optB88-vdW//r²SCAN+rVV10 gives the reaction [C4H9S]* + Mo(C6H6)2 → [C4H9S]Mo(C6H6)* + C6H6 at a full inhibitor layer of butanethiol (bound by BuSH → C4H9S* + ½ H2; 6.1 per nm²), less one molecule per cell, on bare W(110) (1.48 nm² cell) (remark: not checked against measurements; a spectator ligand has slipped on or left its metal; a structure isn't fully relaxed; the reference layer relaxed to a lower form) an energy of the adsorbed products relative to the separated reactants of 0.57 eV. optB88-vdW//r²SCAN+rVV10 gives the reaction O-[C3H9Si]* + Hf(NMe2)4 → O-Hf(NMe2)3* + [C3H9Si]NMe2 (Hf(NMe2)4 = tetrakis(dimethylamido)hafnium) at a full inhibitor layer of (dimethylamino)trimethylsilane (bound by SiMe3(NMe2) + H* → SiC3H9* + C2H7N; 2.8 per nm²) on OH-terminated wurtzite ZnO(0001) with a bridging hydroxyl density of 5.6 nm⁻² (1.44 nm² cell) (remark: not checked against measurements; the polar slab has an unscreened field) an energy of the adsorbed products relative to the separated reactants of 1.57 eV.